DFT results

compound, space group, case, method, remark, lattice thermal conductivity at 300 K (1e17 defects/cm³) [W/(m K)], lattice thermal conductivity at 300 K (1e18 defects/cm³) [W/(m K)], lattice thermal conductivity at 300 K (1e19 defects/cm³) [W/(m K)], lattice thermal conductivity at 300 K (1e20 defects/cm³) [W/(m K)], lattice thermal conductivity at 300 K (1e21 defects/cm³) [W/(m K)]
ZnInGaO4, R3m, "Gd on In's site, ordered model, neutral, averaged over directions", HSE06 (partly with r²SCAN force constants) + T-matrix and Boltzmann transport, "the same calculation in r2SCAN missed its lab check; the real, disordered material conducts heat much less well", 24.6, 24.6, 24.3, 22.3, 16.1